[DFT (LDA)] PdS in P63/mmc (remark: doubtful: it includes the strain energy of another functional's geometry): relative total energy (P42/m phase taken as zero) = 171.1 meV atom⁻¹
[DFT (LDA)] PtSe in P63/mmc (remark: doubtful: it includes the strain energy of another functional's geometry): relative total energy (P42/m phase taken as zero) = 148.7 meV atom⁻¹